Calculated properties

r²SCAN+rVV10 run on amorphous GeS2, reaction Ge-S + NH3 → Ge-NH2 + H-S of one molecule with one Ge-S bond, at one 2.42 Å bond picked for a low product, with the attacked Ge bonded to 2 S, and the leaving S to 2 Ge at an angle of 89° to the bond (remark: barely checked against measurements; a learned potential made the glass; probably about 0.2 eV too low, to judge by coupled cluster on molecules; the highest of 2 saddles) finished: transition-state energy above the molecule's lowest state beside the bond = 0.92 eV
rev-vdW-DF2 run on pristine Ir(111), ordered monolayer of the phosphonic acid C10H6F17O3P (R-PO(OH)2 → RPO3H* + ½ H2, R = 1H,1H,2H,2H-perfluorodecyl), packing density 3.14 molecules/nm², 2 per supercell (remark: not checked against measurements; a thicker slab probably binds a little more strongly) finished: reaction energy per molecule relative to the uncoated surface and gas-phase molecules (negative = favorable) = -1.87 eV, reaction energy per unit area relative to the uncoated surface and gas-phase molecules (negative = favorable) = -5.9 eV/nm²
RPBE run on diffusion of the N vacancy along the Σ5 (210)[001] symmetric tilt grain boundary in rock-salt ZrN (remark: not checked against measurements) finished: energy change on moving the defect from bulk ZrN to the boundary (negative if energetically favourable) = 0.25 eV
B2GP-PLYP-D3(BJ)//ωB97X-D3(BJ) run on gas-phase dissociative ionization e⁻ + CoCp(PMe3) → CoCp + PMe3⁺ + 2 e⁻ (remark: not checked against measurements) finished: thermochemical reaction threshold ΔE(0 K) = 9.83 eV
RPBE run on Σ5 (210)[001] symmetric tilt grain boundary in CsCl-type NiAl, 0 K tensile test along the boundary normal without Poisson contraction, 88-site bicrystal, smallest width 5.7 Å, boundary separation 14 Å, cutoff energy 450 eV, strain referenced to the pristine bicrystal length, tensile positive finished: normal stress σ_n (ε = 0%) = 0.1 GPa, normal stress σ_n (ε = 3%) = 6.1 GPa, normal stress σ_n (ε = 6%) = 10.1 GPa, normal stress σ_n (ε = 9%) = 13.3 GPa, normal stress σ_n (ε = 12%) = 15.7 GPa, normal stress σ_n (ε = 13.5%) = 16.4 GPa
r²SCAN run on monoclinic zirconia [P2_1/c, #14], As_Zr, spin magnetic moments of 1 and 0 μB in charge states -2 and -3, respectively (remark: one charge is never the lowest (negative U); the same atoms are lower as another defect; the host also self-traps holes; such values missed their lab check) finished: luminescence band width at 0 K for capture of a hole by the defect with charge -3 = 0.48 eV
r²SCAN-D4//ωB97X-D3(BJ) run on gas-phase dissociative electron attachment e⁻ + SbH2(NEt2) → SbH(NEt2) + H⁻ (remark: not checked against measurements) finished: thermochemical reaction threshold ΔE(0 K) = 1.83 eV
RPBE//rev-vdW-DF2 run on reaction Al(CH3CH(CH2)CH3)(MeCp)* → Al(MeCp)* + CH3CH(CH2)CH3* on Al-terminated D023-ZrAl3(110) (remark: the saddle has no imaginary mode on a rigid slab) finished: forward barrier E_a,fwd, referenced to the adsorbed reactant = 0.25 eV
PBEsol ΔSCF on r²SCAN+rVV10 geometries run on F-covered AlN(0001) (3 F per 4 topmost Al), F atom (bonded to 2 Al of the surface) of reacted CF2 (split into C (on Al and N) and 2 × F (on Al)), adsorbate coverage of 1.00 per nm² (remark: not checked against measurements; the slab has an unscreened polarization field; other products may be lower) finished: F 1s binding energy shift relative to F bonded to C in gas-phase CF2 = -1.76 eV
r²SCAN+rVV10 run on α-cristobalite SiO2(101) with 4.9 single silanols per nm², band of the Si-O stretch of OH bonded to Si (mixed with the bend of OH bonded to Si; motion of the slab's own bonds; 5 modes per cell) at the reacting site before the step O-SiMe3* + SiCl4 → O-SiCl3* + SiMe3Cl (earlier: SiMe3(NMe2) binds at O-H and loses NMe2 as HNMe2), 1.6 nm² cell finished: mean bond length ⟨r⟩ of the stretching bonds = 1.629 angstrom, Cartesian harmonic force constant k coupling the two atoms along their bond = 26.4 eV/Å², weight of the assigned motion in the band = 52 %
r²SCAN+rVV10 on rev-vdW-DF2 geometries run on bare Pt(111), ordered monolayer of the phosphonic acid C8H19O3P (R-PO(OH)2 → RPO3H* + ½ H2, R = octyl), 4.28 molecules per nm², 2 per cell (remark: not checked against measurements; includes a rearrangement of the surface) finished: reaction energy per molecule relative to the uncoated surface and gas-phase molecules (negative = favorable) = -1.64 eV
DD-RSH-CAM run on B4 zinc oxide, Ru_Zn (remark: less sure for a partly filled d or f shell; a charge may not be stable; the host's gap may be too wide) finished: (+2/+1) CTL above the VBM = 2.51 eV, (+2/+1) CTL below the CBM = 1.43 eV
PBEsol on r²SCAN geometries run on O-modified Cu(111) (6.1 O nm⁻² added to the bare surface), recoil ejection of O from the surface, PKA: outermost O with 3 O–Cu bonds to the surface, direction: outward normal, cell: 0.66 nm², temperature: 0 K (remark: the same calculation in r2SCAN missed its lab check on differences between elements' cohesive energies) finished: rigid dissociation energy for loss of neutral O (no atoms relaxed) = 5.06 eV
PBEsol (partly with r²SCAN force constants) + T-matrix and Boltzmann transport run on zinc-blende boron nitride, Cl_N, electrically neutral (remark: the same calculation in r2SCAN missed its lab check; from a small supercell, whose images affect the defect strongly) finished: critical defect density n_c for a 10% loss of lattice thermal conductivity (LTC) at 300 K = 3.5e+18 cm^-3, critical defect density n_c for a 50% loss of lattice thermal conductivity (LTC) at 300 K = 5.9e+19 cm^-3
r²SCAN run on 4H-silicon carbide [P6_3mc, #186], N_C–Ti_Si, 4H host, complex of charge +1 spanning the C site (4 Si atoms 1.88–1.90 Å away) and the Si site (4 C atoms 1.88–1.89 Å away) finished: mean QTAIM charge q(Si) of 2 atoms 3.3 Å from the centre of the defect = 2.73 e, mean QTAIM charge q(C) of 2 atoms 3.6 Å from the centre of the defect = -2.74 e, mean QTAIM charge q(C) of 2 atoms 3.8 Å from the centre of the defect = -2.73 e
GGA-PBEsol run on otherwise H-terminated Si(110), band of the rock of SiH2 bonded to Ge and Si (mixed with the rock of SiH3 bonded to Si; one mode per cell) at the reacting site after the step Si2H6(g) → Si2H5* + H* (at two bonded surface atoms (bare Si and bare Ge)), cell area 1.3 nm² (remark: not checked against measurements; the product may have lower forms; less sure, as it couples to atoms that were held; rough, from few k-points) finished: IR intensity per cell summed over both in-plane directions = 4.1 km/mol
r²SCAN on r²SCAN+rVV10 geometries run on amorphous HfO2 with 6.7 OH groups/nm², Si atom (in SiH2; bonded to 2 H, and to 2 O of the surface) of reacted SiH2 (turned into H3OSi (with OH from the slab, on O)), adsorbate coverage of 0.84 per nm² (remark: one small patch, and a learned potential made the glass; other products may be lower) finished: atoms-in-molecules (AIM) charge on Si in the ground state = 2.94 e
PBEsol + non-self-consistent spin-orbit coupling on rescaled r²SCAN geometries run on TaC [Fm-3m] (remark: not checked against measurements) finished: bulk Sharvin conductance per unit area in the [110] direction at 300 K = 1.08 ×10¹⁵ S/m²
r²SCAN+rVV10 on rescaled rev-vdW-DF2 geometries run on O in-diffusion at the Ru/Si-terminated CsCl-type RuSi(110) surface, initial state: most stable surface site, final state: most stable subsurface site down to 2.15 Å, moving atom: the most weakly adsorbed of 7 O per cell (9.6 nm⁻²), others remain adsorbed (remark: not checked against measurements; the layer reconstructs the surface, and other reconstructions may be lower; metastable, as a structure with another adatom moved lies lower; a whole plane shifted sideways, so it may depend on the slab's size; the saddle leads to a state with another adatom moved; not the effective barrier, as the route passes a lower minimum that would trap the atom) finished: energy of the saddle point relative to the starting site, without zero-point energy = 1.30 eV
RPBE on rescaled r²SCAN geometries run on Ta2C [P-3m1], interstitial F, under 1 bar of F2, if no compound forms (remark: not checked against measurements; beyond the dilute limit, so only a formal value) finished: log₁₀ solubility of F (F/host atomic ratio) at 100 °C = -1.5
HSE06 run on hexagonal lanthanum oxide [P-3m1, #164], Bi_La, spin magnetic moments of 0 and 1 μB in charge states +2 and +1, respectively (remark: one charge is never the lowest (negative U); such values missed their lab check) finished: E(q = +2, R_eq of q = +1) − E(q = +2, R_eq of q = +2) = 1.96 eV, E(q = +1, R_eq of q = +2) − E(q = +1, R_eq of q = +1) = 1.50 eV
PBE0-D3(BJ)//ωB97X-D3(BJ) run on the gas-phase ligand exchange Sc(Me-amd)Cp2 + AlCl3 → ScCp2Cl + Al(Me-amd)Cl2, Me-amd: N,N'-dimethylacetamidinate (remark: not checked against measurements) finished: Δ_rH(298 K) = -91.3 kJ/mol
B3LYP-D4/C-PCM run on the first transition state in the aqueous oxidation of the Si-Si bond of SiH(SiH3)(OH)-SiH3 (a cluster model of silicon) by H2SO5, 3 further explicit waters, etchant at 1 mol/L, its parts already together, multistep oxidation; at this point: Si-O forms and H transfer finished: r(Si–Si_leaving) = 2.347 angstrom, imaginary frequency (absolute value) = 292 cm-1, interatomic distance r(Si-O) for the developing bond = 2.134 angstrom, ∠(incoming group···central atom–leaving group) = 88 degrees
r²SCAN+rVV10 run on slab of Ge(111) whose top-layer atoms are each capped with one H, etch step (*Ge)GeCl3 + HF(g) → *GeH + GeCl3F(g) (HF breaking the last Ge-Ge back bond), 1.25 nm² surface cell finished: μ_⊥(TS) − μ_⊥(initial surface) per cell, positive toward the vacuum = -0.07 e Å, Hirshfeld charge at the saddle point on the F atom taking part in the reaction = -0.20 e, Hirshfeld charge at the saddle point on the H atom taking part in the reaction = 0.01 e, change in outward dipole moment per cell after the reaction step and removal of any gaseous product, relative to the surface before the step = 0.45 e Å
HSE06 run on a-HfO2 on a-In3GaZn2O8, O atom (bonded to 2 Al at 1.78 to 1.82 Å and 1 Zn at 1.88 Å; bonded to the added Al; 1.2 Å into the amorphous HfO2 from the interface) at an O vacancy with 2 Al in place of 2 Hf beside it (charge 0; 1.1 Å into the amorphous HfO2 from the interface) in a stack (remark: one small model of the interface; includes a wider rearrangement of the stack; atoms move off their sites) finished: IAO atomic charge of oxygen in the electronic ground state = -1.06 e
HSE06 on r²SCAN+rVV10 geometries run on wurtzite GaN with Ca on 8.33% of the cation sites and Ti on 8.33% of the cation sites, (0001) film at -2% biaxial strain, one quasi-random Ga40Ca4Ti4N48 cell, uniform polarization reversal through the layered hexagonal structure (remark: not checked against measurements) finished: energy barrier to polarisation reversal, ΔE_b = 567.5 meV per formula unit
ωB97X-D3(BJ) run on ligand-exchange pathway from Ti(C2H5)Cl3 + Zn(C2H5)2 to Ti(C2H5)2Cl2 + Zn(C2H5)Cl in the gas phase finished: first reactant's reacting Ti–Cl bond length = 2.18 angstrom, Mayer bond order (MBO) of the reactive Ti–Cl bond in the first reactant = 1.15, q(Ti) (Hirshfeld, reactant 1) = 0.44 e, d(Zn–C) of the reacting bond in the second reactant = 1.96 angstrom, Mayer bond order of the reacting Zn-C bond in the second reactant = 0.97, zinc partial charge in reactant 2 (Hirshfeld scheme) = 0.48 e
HSE06 run on α-alumina [R-3c, #167], Mg_Al–Mg_Al, ground-state structure at each charge state q (remark: the spin is unsure; not checked against measurements) finished: Ω_rel for q = +1 with E_F at the valence-band maximum = 11.8 Å³, relaxation volume for q = +1, E_F at the CBM = 20.0 Å³
ωB97M-V/SMD//B3LYP-D4 with 12 explicit outer waters run on [Ce(H3SiO4)2(OH)(H2O)4](aq), capped trigonal prismatic, doublet, ligand bound by 2 O, protonated at O ×6; ligand, in any protonation state: silicate finished: net IAO charge on the outer-sphere waters = 0.17 e
LDA + Kubo-Greenwood on PBEsol geometries run on Rh (rhodium) [Fm-3m, #225], Ru randomly substituted for Rh, mean over directions with stationary atoms, 25.0 defects for every 100 sites of the host lattice finished: residual (zero-temperature) resistivity = 8.2 μΩ cm, concentration-normalised residual resistivity of the defects = 0.33 μΩ cm per % of sites
GGA-PBEsol run on NiSi (nickel monosilicide) [Pnma, #62], Ga randomly substituted for Si, Si-site fraction 24%, overall site fraction 12.0/100 (remark: a cell changed shape, which a film might not allow) finished: density of states at the Fermi level = 0.25 states/(eV atom)
optB88-vdW on rev-vdW-DF2 geometries run on pristine Ag(111), ordered monolayer of the sulfonic acid C10H5F17O3S (R-SO3H → RSO3* + ½ H2, R = 1H,1H,2H,2H-perfluorodecyl) (remark: not checked against measurements; a small difference, which magnifies errors) finished: reaction energy per additional molecule as coverage goes from 2.32 to 2.78 nm⁻² (negative if favourable) = -2.8 eV, reaction energy per additional molecule as coverage goes from 2.78 to 3.47 nm⁻² (negative if favourable) = -2.7 eV